Computed values

hexagonal NbAl₂ (space group #194), (0001) surface plane | r2SCAN | surface energy: 1.64 J m-2
BiTaO4 (space group Pnna) | r2SCAN | separation between the self-trapped electron level and the bottom of the conduction band: 1.53 eV | self-trapping energy EST for electrons: 0.37 eV | depth of the self-trapped electron level on Ta: 0.00 eV
chalcopyrite ZnSiAs2 (space group I-42d), elements: metals | r2SCAN | energy cost of the most favourable interchange of two atoms of different species: 1.16 eV
B3 magnesium sulfide | r2SCAN+rVV10 | shear modulus G: 21 GPa | Young's modulus (Y): 56 GPa
orthorhombic Sc₂HfO₅ (space group #63) | r2SCAN | net magnetic moment μ: 0.00 μB/atom
cubic PbMg₂₄Ni₇O₃₂ (space group #221) | r2SCAN+U | E_form: -2.55 eV per atom
orthorhombic LaMn₂B₆ (space group #71) | r2SCAN | mass per unit volume: 5.99 g/cc | energy relative to competing phases: 30 meV/atom | E_coh: 5.81 eV per atom | Fermi-level density of states: 0.25 per eV per atom
TiGeO3 (space group R-3) | r2SCAN+U+rVV10 | mass per unit volume: 4.05 g/cc | energy relative to competing phases: 119 meV/atom
SiTeS (space group P21/c), (100) surface | r2SCAN | IP: 5.88 eV
monoclinic Rb₂Ti₄O₉ (rubidium tetratitanate) (space group #12) | r2SCAN | electronic part of the relative permittivity (εel): 4.10 | frequency of the softest optical mode at the Brillouin-zone center: 58 cm⁻¹ | highest phonon frequency at Γ with the non-analytical term correction: 941 cm⁻¹ | average frequency ω_avg of the polar lattice vibrations: 150 cm⁻¹
Cr3Si-type Nb₃Sb, (211) surface plane | r2SCAN | r2SCAN E_ads(CH₄, molecular): -0.31 eV
orthorhombic TlCuHfS₃ (space group #63) | HSE06 | calculated band gap Eg: 1.74 eV
trigonal Ca₃Ag₂Zn₂P₄ (space group #164) | r2SCAN+rVV10 | mass per unit volume: 4.46 g/cc | energy relative to competing phases: 47 meV/atom | E_coh: 3.59 eV per atom | Fermi-level density of states: 0.04 per eV per atom
rhombohedral SrZrN₂ (space group #166) | r2SCANh | atomic volume: 14.5 Å3/atom
orthorhombic Ba₂MgTe₃ (space group #62) | r2SCAN+rVV10 | atomic volume: 37.2 Å3/atom
AgZn2InTe4 (space group I-42m) | the study of doping limits (r2SCAN, against HSE06's band edges) | n-type doping limit below the CBM: 0.39 eV | Fermi-level limit for hole doping, measured upward from the top of the valence band: 0.22 eV | lesser of the p-type doping limit above EV and the n-type doping limit below EC: 0.22 eV
ScNb3N4 (space group Pm-3m) | r2SCAN | E_form: -1.41 eV per atom
Hf5Ge3 (space group P63/mcm) | r2SCAN | shear modulus G: 83 GPa | Young's modulus (Y): 208 GPa
orthorhombic Hf₂₄VGe₁₅ (space group #44) | PBEsol | atomic volume: 18.4 Å3/atom
CoAlO3 (space group P21/m) | r2SCAN+U+rVV10 | mass per unit volume: 4.51 g/cc | energy relative to competing phases: 174 meV/atom
D8m pentatungsten trisilicide, (112) surface plane | r2SCAN | WF: 4.57 eV
tetragonal Zr₂N (space group #136), (110) surface plane | BEEF-vdW, on RPBE's structures | BEEF-vdW adsorption energy of CO: -2.26 eV
rhombohedral V₅Al₂C₃ (space group #166), (011̄2) surface plane | r2SCAN | WF: 4.28 eV
monoclinic ScMgNi₂Ge₂ (space group #11), non-spin-polarized | r2SCAN | atomic volume: 15.1 Å3/atom
tetragonal Hf₂TiO₆ (space group #136) | HSE06 | calculated band gap Eg: 4.35 eV
cubic Pa₁₅ZrN₁₆ (space group #229) | r2SCAN | atomic volume: 14.9 Å3/atom
triclinic AsSe₂S (space group #1) | r2SCAN | E_form: -0.06 eV per atom
Ca4Bi2O (space group I4/mmm) | r2SCAN+rVV10 | calculated minimum direct band gap: 1.46 eV
monoclinic AgZnB₄C₁₆N₁₆ (space group #12) | r2SCAN+rVV10 | mass per unit volume: 1.81 g/cc | energy relative to competing phases: 639 meV/atom | E_coh: 5.74 eV per atom
hexagonal Hf₂GeN (space group #194), Vac(N)⁰ | r2SCAN | net moment change per monovacancy (ΔM_vac): 0.00 Bohr magnetons
orthorhombic CeRhZn₂ (space group #63), (100) surface plane | r2SCAN | surface energy: 1.24 J m-2
Mg2CdZnSe4 (space group I-42m) | HSE06 | E_form: -1.11 eV per atom